Calculated properties

Compound & Case & Method & Remark & Result \\
\hline
intermediate in the aqueous cleavage of the Si-Si bond of Si(OH)F2-SiH3 (a cluster model of silicon) by OH⁻ & 3 further explicit waters, etchant at 1 mol/L, associative path; at this point: adduct & B3LYP-D4/C-PCM & - & Si(central)–Si(leaving) bond length 2.350 Å \\
intermediate in the aqueous cleavage of the Si-Si bond of SiH3-SiH3 (a cluster model of silicon) by H2F3⁻ & 3 further explicit waters, etchant at 1 mol/L, associative path; at this point: adduct & B3LYP-D4/C-PCM & - & Si(central)–Si(leaving) bond length 2.442 Å; length of the new Si-F bond 1.921 Å; angle between the newly formed bond and the leaving-group bond 177 ° \\
second transition state in the aqueous cleavage of the Si-Si bond of SiH2(OH)-SiH2SiH3 (a cluster model of silicon) by HF & 3 further explicit waters, etchant at 1 mol/L, associative path; at this point: Si-Si breaks & B3LYP-D4/C-PCM & - & Si(central)–Si(leaving) bond length 3.479 Å; magnitude of the imaginary wavenumber 57 cm-1 \\
first transition state in the aqueous cleavage of the Si-Si bond of Si(OH)F2-SiH3 (a cluster model of silicon) by HF & 3 further explicit waters, etchant at 1 mol/L, associative path; at this point: Si-F forms and 2 H transfers & B3LYP-D4/C-PCM & - & Si(central)–Si(leaving) bond length 2.329 Å; magnitude of the imaginary wavenumber 188 cm-1; interatomic distance r(Si-F) for the developing bond 2.303 Å; angle between the forming bond and the leaving-group bond 76 ° \\
first transition state in the aqueous cleavage of the Si-Si bond of Si(GeH3)2(OH)-SiH3 (a cluster model of SiGe) by HF & 3 further explicit waters, etchant at 1 mol/L, associative path; at this point: Si-F forms and 2 H transfers & B3LYP-D4/C-PCM & - & Si(central)–Si(leaving) bond length 2.348 Å; magnitude of the imaginary wavenumber 245 cm-1; interatomic distance r(Si-F) for the developing bond 1.916 Å; angle between the forming bond and the leaving-group bond 89 ° \\
third transition state in the aqueous cleavage of the Si-Si bond of Si(OSiH3)(SiH3)(OH)-SiH3 (a cluster model of silicon with oxygen) by OH⁻ & 3 further explicit waters, etchant at 1 mol/L, associative path; at this point: H transfer & B3LYP-D4/C-PCM & - & Si(central)–Si(leaving) bond length 4.133 Å; magnitude of the imaginary wavenumber 1047 cm-1 \\
second intermediate in the aqueous cleavage of the Si-Si bond of SiH2(OH)-Si(SiH3)3 (a cluster model of silicon) by F⁻ & 3 further explicit waters, etchant at 1 mol/L, associative path; at this point: with the bond broken and a new group on the center & B3LYP-D4/C-PCM & - & Si(central)–Si(leaving) bond length 4.418 Å; length of the new Si-F bond 1.632 Å; angle between the newly formed bond and the leaving-group bond 138 ° \\
gas-phase oxidative addition of Si$_2$H$_6$ to Ni(CO)$_3$ to form Ni(SiH$_3$)$_2$(CO)$_3$ & - & ωB97X-D3(BJ) & the bond is only partly broken in the product & internuclear distance R(Si–Si) of the broken bond in the product structure 2.67 Å; residual Mayer bond order of the cleaved Si-Si bond in the product 0.46; product Ni-Si bond length (bond formed by the reaction) 2.31 Å; Hirshfeld atomic charge q(Ni) in the product -0.10 e \\